Compound & Case & Theory & Remark & Result \\
\hline
RuAl (CsCl prototype), Σ3 (112)[1$\bar{1}$0] symmetric tilt grain boundary, Cl on Ru site & substitutional at a Ru site 1.3 Å from the GB plane, one solute per 0.87 nm² & r²SCAN & not checked against measurements; the host has moments that may be an artifact & segregation energy from a substitutional site in bulk RuAl (negative if bound) -0.88 eV \\
m-hafnium oxide & carbon substituting for oxygen paired with a hydrogen interstitial ($\mathrm{C_{O}}$–$\mathrm{H_{i}}$), on O bonded to 4 Hf at 2.20 Å on average, magnetization 1 μB per cell at charge -2 and 0 μB per cell at charge -3 & r²SCAN & one charge is never the lowest (negative U); the pair isn't bound at some charges; the host also self-traps holes; from an extrapolated curve; such barriers missed their lab check, and real ones can be far lower & classical capture barrier from the configuration-coordinate curves (hole capture at charge -3) 0.74 eV \\